SevenNet-0 (machine-learned potential) predicts that neutral In_i in In4GaAl2As7 [R3m] (relative to the pure elements, supercell of 42 atoms) has an E_form of 1.75 eV.
HSE12s predicts that K2BrClF2 [Fmm2] has a calculated band-gap energy of 4.04 eV.
HSE predicts that Nb4Ir5Zn [P4/mmm] (remark: doubtful: it includes the strain energy of another functional's geometry) has a formation energy per atom of -0.59 eV/atom.
r²SCAN predicts that Ti6CoCu5 (010) [Cmm2] (19.4 Å slab) has a specific surface energy of 1.80 J m⁻².
SOGGA predicts that SrCd2 [Imma] has a density of electronic states g(E) within roughly 0.2 eV on either side of the Fermi level of 0.660 states/eV per atom.
r²SCAN gives neutral V_Cl in zinc-blende LiCl (54 atoms/cell) a total spin magnetic moment of the cell of 1 μB and a maximum atom-resolved spin moment of 0.039 μB.
PET-OMat-S (machine-learned potential) predicts that Rb2CdO2 [Pbcn] has an atomic volume of 22.3 Å³ per atom.
r²SCAN predicts that the (111) surface of L12 CrPt3 [Pm-3m] (8.9 Å film) (remark: doubtful) has an electron work function of 5.19 eV.
HSE predicts that Se substituting for O (4-fold site) in bridgmanite (MgSiO3) [Pnma] (1 in 24) has a lattice constant a of 4.923 angstrom, a b of 7.242 angstrom, a cell parameter along the c axis of 4.822 angstrom, an average of the 4 shortest interatomic distances from the doping site of 2.277 angstrom and a ΔV_atom/V_atom of 6.342 %.
r²SCAN gives NiAuSnBi (11-20) [P3m1] (4.2 Å slab) (remark: doubtful) an electron work function of 4.17 eV.
r²SCAN gives In2Al2NAs3 [Amm2] a density of electronic states g(E) within roughly 0.4 eV on either side of the Fermi level of 0.156 states/eV per atom.
DFT-LDA gives Fe_Ni (16-fold site) in TaNi5 [F-43m] (site fraction 1/20) a density of electronic states g(E) within roughly 0.4 eV on either side of the Fermi level of 0.934 states/eV per atom, a spin polarization near the Fermi level of -20.22 %, a total spin magnetic moment of the cell of 3.488 μB and a maximum atom-resolved spin moment of 2.542 μB.
r²SCAN predicts that Ca2LaAlN [Cmmm] has a density of electronic states g(E) within roughly 0.4 eV on either side of the Fermi level of 0.743 states/eV per atom.
HSE12 predicts that a (0001) thin film of Li (with a thickness of about 15 Å) has an electron work function of 3.22 eV.
r²SCAN gives Pb_In in rock-salt InTe (site fraction 1/16) an energy of substitution of -0.01 eV.
MACE-MPA-0 (machine-learned potential) predicts that VTaGe [P-62m] has a formation energy per atom of -0.37 eV/atom.
HSE predicts that neutral V_Mo in Na4MoN2O2 [P-1] (36 atoms/cell) (remark: doubtful: the result may have an error that comes from the set-up or the analysis) has an avg. 1NN radial relaxation around the defect (+ outward, − inward) of -0.396 angstrom.
vdW-DF3-opt2 gives In3Ga2As4Sb (010) [Cm] (4.2 Å slab) an E_vac − E_VBM of 5.21 eV.
HSE gives MgY2Ga2 (100) [P4/mbm] (11.0 Å slab) an electron work function of 3.20 eV.
GGA-PBEsol predicts that Mg4PdAg2 [R-3m] has a density of electronic states g(E) within roughly 0.4 eV on either side of the Fermi level of 0.326 states/eV per atom.
GGA-PBEsol gives Ag_Mn in MnCo2Sn [Fm-3m] (25% Ag substitution) a lattice constant a of 5.943 angstrom, an average of the 8 shortest interatomic distances from the doping site of 2.624 angstrom and a ΔV_atom/V_atom of 2.147 %.
GGA-PBEsol gives neutral In_Ag (site 3 of 8) in AuAg8In3 [P3m1] (48 atoms/cell) (remark: doubtful) a density of electronic states g(E) within roughly 0.4 eV on either side of the Fermi level of 0.249 states/eV per atom.
MACE-MPA-0 (machine-learned potential) gives Ti3Co2Ni [C2/c] an atomic volume of 13.5 Å³ per atom.
OFR2 gives La8Ni6CO15 [C2/m] a density of electronic states g(E) within roughly 0.4 eV on either side of the Fermi level of 0.185 states/eV per atom, a spin polarization near the Fermi level of -6.61 % and a maximum atom-resolved spin moment of 0.703 μB.